Task: estimate the GGA-PBEsol result for Mg at the Σ9 (111)/(-1-15)[1-10] asymmetric tilt grain boundary in fcc Cu (one solute atom per 1.00 nm²) (remark: only its sign in r2SCAN was checked against measurements).
Answer: free-surface minus interface segregation energy per solute atom (Rice-Wang, negative = embrittling), with the solute at its as-cleaved surface site -0.15 eV

Q: What does RPBE give for S solute at the Σ9(114)[1-10] STGB in bcc Mo (0.84 nm² per solute atom) (remark: only its sign in r2SCAN was checked against measurements)?
A: The free-surface minus interface segregation energy per solute atom (Rice-Wang, negative = embrittling), with the solute at its as-cleaved surface site is -1.50 eV.

Task: estimate the GGA-PBEsol result for the P atom at the [1-210]-axis symmetric tilt grain boundary on the (10-11) plane of hcp Ru (0.66 nm² per solute atom) (remark: only its sign in r2SCAN was checked against measurements).
Answer: free-surface minus interface segregation energy per solute atom (Rice-Wang, negative = embrittling), with the solute at its as-cleaved surface site -1.19 eV